When the V_Ti–Ar complex in hexagonal AlTi$_{2}$C (P6$_{3}$/mmc) is calculated with PBEsol on rescaled r2SCAN geometries (remark: not checked against measurements; the lone vacancy reconstructs, with one Al atom moved from its own site to a site of Ti), the log10 of the vacancies per host atom needed to trap half of the Ar (100 °C) is -52.2, the log10 of the vacancies per host atom needed to trap half of the Ar (400 °C) is -29.4 and the log10 of the vacancies per host atom needed to trap half of the Ar (800 °C) is -18.8.